First-principles data

| compound | system | theory | remark | computed band gap (counting any defect levels) [eV] |
|---|---|---|---|---|
| polar orthorhombic (space group No. 29) HfO₂ co-substituted with Gd (6.25% of cation sites) and Ce (3.12% of cation sites) plus compensating O-site vacancies (1.56% of O sites) | no applied stress, one SQS realization with cell contents Hf₂₉Gd₂CeO₆₃ | HSE06 on r²SCAN+rVV10 geometries | not checked against measurements; 4f levels left out | 3.56 |